| formula | system | theory | remark | result |
|---|---|---|---|---|
| polar orthorhombic HfO2 (space group Pca2_1) with 6.25% of the cations replaced by Gd and 6.25% by Ta | no applied stress, random alloy modelled by one Hf28Gd2Ta2O64 SQS, single-domain, axis convention: 1 the longest axis, 3 parallel to P on the fluorite-referenced branch | HSE06 | not checked against measurements | C11 358 GPa; C22 411 GPa; C33 401 GPa; C23 131 GPa; C13 103 GPa; C12 138 GPa |
| polar Pca2₁ phase of ZrO2 with 3.12 cat.% Ba and compensating vacancies on 1.56% of O sites | (001) film with ε_xx = ε_yy = -1% in the film plane, one quasirandom Zr31BaO63 supercell, monodomain, index 1 for the long axis, index 3 for the polarization direction relative to fluorite | r2SCAN+rVV10 | not checked against measurements | C11 392 GPa; C22 352 GPa; C33 363 GPa; C23 123 GPa; C13 118 GPa; C12 159 GPa |
| wurtzite-type GaN with strontium substituted on 12.5% and germanium on 12.5% of the cation sites | no applied stress, one SQS realization with cell contents Ga36Sr6Ge6N48, uniformly poled (one domain) | PBEsol | not checked against measurements; the gap is narrow, which makes responses unsure | C11 257 GPa; C12 115 GPa; C13 91 GPa; C33 281 GPa; C44 69 GPa |
| wurtzite AlN with Ca on 8.33% of the cation sites and Zr on 8.33% of the cation sites | (0001) film at 0% biaxial strain, one quasi-random Al40Ca4Zr4N48 cell, single domain | PBEsol | not checked against measurements | C11 307 GPa; C12 135 GPa; C13 116 GPa; C33 263 GPa; C44 91 GPa |
| polar o-Hf0.5Zr0.5O2 co-doped with cation-site Al (3.12%) and anion-site F (1.56%) | no applied stress, random alloy modelled by one Zr16Hf15AlO63F SQS, single-domain, axis convention: 1 the longest axis, 3 parallel to P on the fluorite-referenced branch | r²SCAN | not checked against measurements | C11 342 GPa; C22 394 GPa; C33 392 GPa; C23 130 GPa; C13 98 GPa; C12 130 GPa |
| C-substituted Pca2₁ ZrO2, 3.12% of cation sites | no applied stress, random alloy modelled by one Zr31CO64 SQS, single-domain, axis convention: 1 the longest axis, 3 parallel to P on the fluorite-referenced branch | PBEsol | not checked against measurements | C11 345 GPa; C22 355 GPa; C33 358 GPa; C23 122 GPa; C13 111 GPa; C12 135 GPa |
| wurtzite GaN with Nd on 4.17% of the cation sites | stress-free, one quasi-random Ga46Nd2N48 cell, single domain | PBEsol | not checked against measurements | C11 318 GPa; C12 126 GPa; C13 98 GPa; C33 347 GPa; C44 83 GPa |
| polar Pca2₁ phase of Hf0.5Zr0.5O2 with 12.5 cat.% Ga and compensating vacancies on 3.12% of O sites | (001) film with ε_xx = ε_yy = 0% in the film plane, one quasirandom Hf14Zr14Ga4O62 supercell, monodomain, index 1 for the long axis, index 3 for the polarization direction relative to fluorite | r2SCAN+rVV10 | not checked against measurements | C11 319 GPa; C22 367 GPa; C33 372 GPa; C23 128 GPa; C13 97 GPa; C12 125 GPa |
| wurtzite AlN with Sc on 4.17% of the cation sites | stress-free, one quasi-random Al46Sc2N48 cell, single domain | HSE06 | - | C11 392 GPa; C12 142 GPa; C13 115 GPa; C33 355 GPa; C44 119 GPa |
| wurtzite GaN doped with Ge (12.5% of cation sites), charge-compensated by cation vacancies (4.17% of cation sites) | no applied stress, one SQS realization with cell contents Ga40Ge6N48, uniformly poled (one domain) | r2SCAN+rVV10 | not checked against measurements | C11 338 GPa; C12 124 GPa; C13 89 GPa; C33 371 GPa; C44 91 GPa |
| polar Pca2₁ phase of ZrO2 with 6.25 cat.% Lu and compensating vacancies on 1.56% of O sites | (001) film with ε_xx = ε_yy = +2% in the film plane, one quasirandom Zr30Lu2O63 supercell, monodomain, index 1 for the long axis, index 3 for the polarization direction relative to fluorite | LDA | not checked against measurements | C11 306 GPa; C22 360 GPa; C33 337 GPa; C23 115 GPa; C13 100 GPa; C12 108 GPa |
| Ti-substituted Pca2₁ HfO2, 6.25% of cation sites | (111) film with ε_xx = ε_yy = -2% in the film plane, one quasirandom Hf30Ti2O64 supercell, monodomain, index 1 for the long axis, index 3 for the polarization direction relative to fluorite | r2SCAN+rVV10 | not checked against measurements | C11 455 GPa; C22 430 GPa; C33 406 GPa; C23 142 GPa; C13 138 GPa; C12 185 GPa |
| wurtzite-type AlN with scandium on 16.7% of the cation sites, filling adjoining basal planes sequentially | Al40Sc8N48 supercell, cell relaxed to zero stress, no domain walls | r²SCAN | - | C11 353 GPa; C12 130 GPa; C13 118 GPa; C33 318 GPa; C44 94 GPa |
| wurtzite GaN with Ca on 8.33% of the cation sites and Si on 8.33% of the cation sites | (0001) film at +2% biaxial strain, one quasi-random Ga40Ca4Si4N48 cell, single domain | LDA | not checked against measurements | C11 290 GPa; C12 105 GPa; C13 100 GPa; C33 309 GPa; C44 88 GPa |
| orthorhombic Pca2_1 Hf0.5Zr0.5O2 with Al and Sc on 6.25% and 6.25% of the cation sites and compensating V_O on 3.12% of the O sites | no applied stress, random alloy modelled by one Hf14Zr14Al2Sc2O62 SQS, single-domain, axis convention: 1 the longest axis, 3 parallel to P on the fluorite-referenced branch | r²SCAN | not checked against measurements; a more distorted form of the stress-free polar phase is lower | C11 317 GPa; C22 376 GPa; C33 372 GPa; C23 124 GPa; C13 93 GPa; C12 125 GPa |
| polar Pca2₁ phase of HfO2 with 6.25 cat.% Nd and compensating vacancies on 1.56% of O sites | (111) film with ε_xx = ε_yy = 0% in the film plane, one quasirandom Hf30Nd2O63 supercell, monodomain, index 1 for the long axis, index 3 for the polarization direction relative to fluorite | r²SCAN | not checked against measurements | C11 352 GPa; C22 384 GPa; C33 383 GPa; C23 126 GPa; C13 105 GPa; C12 136 GPa |